HSE06@PBE run on tin monoselenide, free-standing 2D crystal, -1% biaxial strain in its plane finished: theoretical direct gap E_g,dir = 1.061 eV
DFT (PBEsol) run on Ba3ZrHf2O9 in P4/mmm, #123 finished: G_Hill = 103.2 GPa, polycrystalline Young's modulus (Hill) = 256.8 GPa, elastic tensor component C11 = 336.4 GPa, elastic tensor component C12 = 82.59 GPa, elastic tensor component C13 = 82.60 GPa